## rocksalt NaI, external pressure of 4 GPa
GW (G0W0 from PBE) results
computed smallest direct gap: 6.046 eV
experimental value: NaI (Fm-3m) at ambient pressure: band gap = 5.9 eV (300 K, Tl-activated scintillator)

## ZnMgGeO<sub>4</sub> (space group Imma, #74)
PBEsol results
remark: doubtful
hole mass (harmonic mean over directions): 2.566 m_e